First-principles data

Within MACE-MPA-0 (machine-learned potential), Nb2Ru (space group P-3m1) is found to have a formation energy of -0.22 eV atom⁻¹.
Within SevenNet-0 (machine-learned potential), PtAlSi (space group P4/nmm) is found to have a formation energy of -0.75 eV atom⁻¹.
ZrTa2W3 (space group P2/m) was studied in r2SCAN, where its formation energy equals 0.07 eV atom⁻¹.
Within HSE06, ScHfCu2 (space group I4/mmm) (remark: doubtful: it includes the strain energy of another functional's geometry) is found to have a formation energy of -0.14 eV atom⁻¹.
Cu2AlBSe4 (space group I-4) was studied in r2SCAN, where its formation energy equals -0.46 eV atom⁻¹.
Within HSE06, Hf2PtSi2 (space group Immm) is found to have a formation energy of -1.06 eV atom⁻¹.
Hf3In (space group Pm-3n) was studied in HSE06, where its formation energy equals -0.11 eV atom⁻¹.
Within HSE06, NaAgCdSnO4 (space group I-4) is found to have a formation energy of -1.12 eV atom⁻¹.
Within PBEsol, In3PAsSb (space group Cm) is found to have a formation energy of -0.14 eV atom⁻¹.
AgCu5 (space group Pmmm) was studied in BEEF-vdW, where its formation energy equals 0.05 eV atom⁻¹.
Within SevenNet-l3i5 (machine-learned potential), CsRbPdCl4 (space group Pmmm) is found to have a formation energy of -1.44 eV atom⁻¹.
W6MoSn (space group Pm-3) was studied in PET-MAD-S 1.6 (machine-learned potential), where its formation energy equals 0.30 eV atom⁻¹.